Q: What does TM give for the point defect As_Si in PtHfSi (space group Pnma, No. 62) (substituted fraction x = 1/8)?
A: The theoretical HOMO-LUMO gap is 0.000 eV.

Q: What does HSE06 give for the point defect Rb_i (q = 0) in KRbSe5 (space group Cm, No. 8) (calculated in a cell of 28 atoms)?
A: The theoretical HOMO-LUMO gap is 0.000 eV.

Q: What does PBEsol give for the point defect Cr_Cu in SnZnCu2S4 (space group I-42m, No. 121) (substituted fraction x = 1/8) (remark: doubtful: the moment doesn't fit the electron count, so bands are partly filled on this k-mesh)?
A: The theoretical HOMO-LUMO gap is 0.000 eV.

Q: What does TM give for Ag substituting for Sb (3-fold site) in Sb4Te3 (space group R-3m) (1 in 16)?
A: The theoretical HOMO-LUMO gap is 0.000 eV.

Task: estimate the vdW-DF3-opt2 result for Al substituting for Ga (site 3 of 5) in In3Ga5TeSe7 (space group P3m1) (1 in 15).
Answer: theoretical HOMO-LUMO gap 0.000 eV

Task: estimate the PBEsol result for the point defect Co_Cu in HfCu2Sr2Se5 (space group C2/m, No. 12) (16.7% Co-doped).
Answer: theoretical HOMO-LUMO gap 0.000 eV

Task: estimate the r2SCANh result for the point defect Ta_Zn in chalcopyrite ZnGeAs2 (substituted fraction x = 1/8).
Answer: theoretical HOMO-LUMO gap 0.000 eV

Q: What does LDA give for Ga7InPSb7 (space group Cm, No. 8)?
A: The theoretical HOMO-LUMO gap is 0.025 eV.

Q: What does HSE06 give for ZnHg2STe2 (space group P3m1, No. 156)?
A: The theoretical HOMO-LUMO gap is 0.081 eV.

Q: What does r2SCAN give for the point defect Y_Mg in MgB4 (space group Pnma, No. 62) (substituted fraction x = 1/8)?
A: The theoretical HOMO-LUMO gap is 0.000 eV.

Task: estimate the PBEsol result for the point defect Co_Nb (3-fold site) in hexagonal perovskite Nb4Ba5O15 (substituted fraction x = 1/4).
Answer: theoretical HOMO-LUMO gap 0.000 eV

Task: estimate the r2SCAN result for the point defect Cl_O (site 3 of 3) in CrLa2O6 (space group C2/c, No. 15) (substituted fraction x = 1/24).
Answer: theoretical HOMO-LUMO gap 0.313 eV

Task: estimate the PBEsol result for the point defect Ge_P (site 2 of 2) in GaBP2 (space group Pmc2_1, No. 26) (substituted fraction x = 1/16).
Answer: theoretical HOMO-LUMO gap 0.000 eV

Task: estimate the DD-r2SCANH result for Hg substituting for Na (6-fold site) in Na2ZnGe2S6 (space group Cc) (1 in 8).
Answer: theoretical HOMO-LUMO gap 1.630 eV, total magnetic moment per cell 1 μ_B and largest local magnetic moment (spin contribution) 0.357 μ_B

Task: estimate the PBEsol result for the point defect P_Se in Pb4SSeTe2 (space group R-3m, No. 166) (substituted fraction x = 1/4).
Answer: theoretical HOMO-LUMO gap 0.000 eV

Q: What does r2SCAN+D3(BJ)-ATM give for the point defect As_Se (site 3 of 4) in SnZrHf2Se8 (space group P2/m, No. 10) (substituted fraction x = 1/16)?
A: The theoretical HOMO-LUMO gap is 0.000 eV.

Q: What does PBE0 give for TiTl2FCl4 (space group P4/mmm, No. 123)?
A: The theoretical HOMO-LUMO gap is 3.002 eV and the largest local magnetic moment (spin contribution) is 0.754 μ_B.

Task: estimate the HSE06 result for the point defect Mo_Hf in HfTe5 (space group Cmcm, No. 63) (substituted fraction x = 1/6).
Answer: theoretical HOMO-LUMO gap 0.000 eV

Task: estimate the PBE0 result for the point defect Li_i (q = 0) in Hg2TeBr3 (space group P2_1/c, No. 14) (calculated in a cell of 24 atoms).
Answer: theoretical HOMO-LUMO gap 1.631 eV, total magnetic moment per cell 1 μ_B and largest local magnetic moment (spin contribution) 0.314 μ_B

Task: estimate the PBEsol result for the point defect V_Te (q = 0) in NaRb5O2Te (space group P4/mmm, No. 123) (calculated in a cell of 36 atoms).
Answer: theoretical HOMO-LUMO gap 0.000 eV

Task: estimate the DD-r2SCANH result for the point defect N_O (site 2 of 2) in Sn2CaO3 (space group Pnma, No. 62) (8.33% N-doped).
Answer: theoretical HOMO-LUMO gap 1.344 eV, total magnetic moment per cell 1 μ_B and largest local magnetic moment (spin contribution) 0.439 μ_B

Q: What does vdW-DF-cx give for Hg substituting for Ag in CsRb2Ag3Bi2 (space group R-3m) (1 in 12)?
A: The theoretical HOMO-LUMO gap is 0.000 eV.

Q: What does r2SCAN give for Nb8AsP7 (space group P1, No. 1)?
A: The theoretical HOMO-LUMO gap is 0.073 eV.

Task: estimate the HSE06+D3(BJ) result for the point defect Sb_Se (next to 3 Zr) in Sn3ZrS6Se2 (space group P3m1, No. 156) (substituted fraction x = 1/6) (remark: doubtful: a missing or small moment may come from starting with too little spin, or none).
Answer: theoretical HOMO-LUMO gap 0.000 eV, total magnetic moment per cell 0.000 μ_B and largest local magnetic moment (spin contribution) 0.000 μ_B